Calculated properties

When an O vacancy with added F near the interface of orthorhombic Hf0.5Zr0.5O2(100) on amorphous SiO2 (0.3 Å into the orthorhombic Hf0.5Zr0.5O2 from interface 2) is calculated with HSE06 hybrid DFT (remark: one site in one model; the defect moves or rebonds away from this site; includes a wider rearrangement of the stack; not checked against measurements), the passivation reaction energy (negative if exothermic) exchanging atoms with F2 molecules, Fermi level at mid-gap of orthorhombic Hf0.5Zr0.5O2 is -3.67 eV and the passivation reaction energy (negative if exothermic) from HF, releasing 1/2 H2 (Fermi level at mid-gap of orthorhombic Hf0.5Zr0.5O2) is -0.76 eV.
When Sn on In's site with added F near the interface of amorphous HfO2 on amorphous In2O3 (3.0 Å into the amorphous In2O3 from interface 1) is calculated with HSE06 hybrid DFT (remark: one site in one model; includes a wider rearrangement of the stack; not checked against measurements), the passivation energy with respect to molecular F2 for EF at midgap of amorphous In2O3 (exothermic < 0) is -1.37 eV and the defect passivation energy using HF precursor, 1/2 H2 released, mid-gap Fermi level of amorphous In2O3 (negative = energy released) is 1.53 eV.